Simulation summary

Crystal	Symmetry	Functional	Result
PbSb2O6-type SrSb2O6	P-31m	DFT-r2SCAN	bulk modulus B_0 102 GPa
Cu3Ge(001)/Au(100), coincidence cell 3	-	r2SCAN+rVV10	work per unit area to separate the interface into two free surfaces 2.23 J m⁻²; minimum interfacial distance 2.47 Å; contact potential across the interface -0.496 eV